DFT results

Crystal & Symmetry & System & Theory & Remark & Result \\
\hline
HfPd$_5$In$_4$ (110) surface & P4/mmm & film thickness 9.4 Å & vdW-DF3-opt1 & doubtful: it includes the strain energy of another functional's geometry & surface energy σ 1.11 J m⁻² \\
TaCl$_3$Br & Immm & S substituting for Br (S$_{Br}$), 1 in every 8 substituted & DD-r2SCANH & - & calculated maximum gap around the Fermi energy 2.528 eV; calculated gap between the highest occupied and lowest unoccupied levels 2.528 eV; M$_{tot}$ per cell 1 Bohr magnetons; largest local spin magnetic moment μ$_{spin}$ 0.365 Bohr magnetons \\
Hf$_2$IrAl$_3$ & R-3m & - & SCAN & - & mean density of states in a window of roughly ±0.4 eV centred on E$_F$ 0.609 states/eV per atom \\
Au$_2$Cu$_2$Sn & I4mm & neutral Cu monovacancy (V$_{Cu}$) (9-fold site), 25 atoms/cell & hybrid DFT (HSE06) & - & mean density of states in a window of roughly ±0.4 eV centred on E$_F$ 0.247 states/eV per atom \\
La$_2$Ir$_3$CuAl$_4$ & C222 & Ga substituting for Al (Ga$_{Al}$) (site 2 of 3), 1 in every 12 substituted & OFR2 & - & mean density of states in a window of roughly ±0.4 eV centred on E$_F$ 0.628 states/eV per atom \\
MnBiNbO5 & P1 & Sn substituting for Bi, 1 in 4 & HSEsol & - & calculated maximum gap around the Fermi energy 2.528 eV; calculated gap between the highest occupied and lowest unoccupied levels 2.528 eV; M$_{tot}$ per cell 1 Bohr magnetons; largest local spin magnetic moment μ$_{spin}$ 4.361 Bohr magnetons \\
NbAs (niobium arsenide) & I4$_1$md & Cd substituting for As (Cd$_{As}$), 1 in every 18 substituted & DFT (PBEsol) & - & substitution energy E$_{sub}$ 3.76 eV \\
SnGeS$_2$Se$_2$ & P3m1 & neutral Ge self-interstitial (Ge$_{i}$), 24 atoms/cell & HSE06+D3(BJ) & - & calculated maximum gap around the Fermi energy 0.356 eV; calculated gap between the highest occupied and lowest unoccupied levels 0.000 eV \\
Li$_2$BaMg$_2$Si$_2$ & R-3m & Au substituting for Li (Au$_{Li}$), 1 in every 14 substituted & DFT (PBEsol) & - & mean density of states in a window of roughly ±0.4 eV centred on E$_F$ 0.203 states/eV per atom \\
MgAg$_3$Ga$_3$ & R-3 & neutral Mg self-interstitial (Mg$_{i}$), 28 atoms/cell & DFT (r2SCAN) & - & mean density of states in a window of roughly ±0.4 eV centred on E$_F$ 0.229 states/eV per atom \\
MgNi$_4$P$_2$ & R-3m & - & PET-OMat-S (machine-learned potential) & - & bulk modulus B 115 GPa \\
Ti$_4$CoPt$_3$Si$_4$ & Pm & Ag substituting for Pt (Ag$_{Pt}$) (site 2 of 3), 1 in every 6 substituted & vdW-DF3-opt2 & - & mean density of states in a window of roughly ±0.4 eV centred on E$_F$ 0.561 states/eV per atom \\